At the LDA level, In₂Al₄N₅As (No. 8) (remark: doubtful: it includes the strain energy of another functional's geometry) shows a formation energy from the elements of -0.92 eV/atom. At the N12 level, Cu₂CdSiS₂Te₂ (No. 42) shows a formation energy from the elements of -0.26 eV/atom. According to SG4, Li2Ag2TiS4 (I-42m) (remark: doubtful: it includes the strain energy of another functional's geometry) has a formation energy from the elements of -0.88 eV/atom. According to LDA, CdGePBi (No. 24) has a formation energy from the elements of 0.11 eV/atom. At the HSE06 level, ZnBr₃ (No. 5) shows a formation energy from the elements of -0.84 eV/atom. According to SCAN+rVV10, Hf₂NSe (No. 194) (remark: doubtful: it includes the strain energy of another functional's geometry) has a formation energy from the elements of -1.51 eV/atom. According to r2SCAN, ordered Mg₀.₅Zn₀.₅S (No. 31) has a formation energy from the elements of -1.28 eV/atom. At the HSE06 level, In₄GeSb₂Se (No. 121) shows a formation energy from the elements of -0.24 eV/atom. At the r2SCAN level, ScZnRhO₄ (No. 74) shows a formation energy from the elements of -2.18 eV/atom. According to PET-OMat-S+D3(BJ) (machine-learned potential), ordered ZnS₀.₄Se₀.₄Te₀.₂ (No. 160) has a formation energy from the elements of -0.65 eV/atom. At the PBEsol level, InGaSe3 (P63/mmc) shows a formation energy from the elements of -0.37 eV/atom. At the PBEsol level, Ga₂Al₂B₃Sb₇ (No. 119) shows a formation energy from the elements of 0.24 eV/atom. According to optB88-vdW, TaVGe (No. 139) (remark: doubtful: it includes the strain energy of another functional's geometry) has a formation energy from the elements of -0.29 eV/atom. At the BLYP level, VNb₃CN₃ (No. 156) (remark: doubtful: it includes the strain energy of another functional's geometry) shows a formation energy from the elements of -0.98 eV/atom. At the OFR2 level, Hf3TiN3 (R3m) (remark: doubtful: it includes the strain energy of another functional's geometry) shows a formation energy from the elements of -1.68 eV/atom. According to LDA, RuCoAl₂ (No. 65) has a formation energy from the elements of -0.66 eV/atom. At the N12 level, BaN₃Cl (No. 11) shows a formation energy from the elements of -0.86 eV/atom. According to LDA, In₂GaAl₃Sb₆ (No. 115) has a formation energy from the elements of -0.15 eV/atom. According to LDA, WMo2AlC2 (P63/mmc) (remark: doubtful: it includes the strain energy of another functional's geometry) has a formation energy from the elements of -0.05 eV/atom. At the SCAN level, AgCoB (P4/nmm) (remark: doubtful: it includes the strain energy of another functional's geometry) shows a formation energy from the elements of 0.13 eV/atom. According to PBEsol, LaMnFeSn₂ (No. 119) (remark: not the ground state) has a formation energy from the elements of -0.19 eV/atom. At the AM05 level, Ba2SeH2 (I4/mmm) shows a formation energy from the elements of -1.07 eV/atom. At the PET-MAD-S 1.6 (machine-learned potential) level, TaSi₂CGe₂ (No. 44) shows a formation energy from the elements of 0.27 eV/atom. According to HSE06, Ti2Ga3N5 (Imm2) has a formation energy from the elements of -0.81 eV/atom. At the r2SCAN+rVV10 level, TlSiTe3 (P-31m) shows a formation energy from the elements of -0.11 eV/atom. According to TPSS, Pb₃CdSTe₃ (No. 160) (remark: doubtful: it includes the strain energy of another functional's geometry) has a formation energy from the elements of -0.41 eV/atom. According to PBEsol, PdCuZn₂ (No. 225) has a formation energy from the elements of -0.32 eV/atom. At the SevenNet-0 (machine-learned potential) level, ordered BaPdTe₀.₇₅Se₀.₂₅ (No. 44) shows a formation energy from the elements of -1.20 eV/atom. At the r2SCAN+D3(BJ) level, In₂SnTe (No. 122) shows a formation energy from the elements of -0.21 eV/atom. According to HSE06, Ti₂NbMoN₄ (No. 187) (remark: doubtful: it includes the strain energy of another functional's geometry) has a formation energy from the elements of -1.17 eV/atom. According to PBEsol, In₄Al₂NAs₅ (No. 6) has a formation energy from the elements of -0.16 eV/atom. According to MACE-MPA-0+D3(BJ) (machine-learned potential), LiSr₂AgO₄ (No. 123) has a formation energy from the elements of -2.02 eV/atom.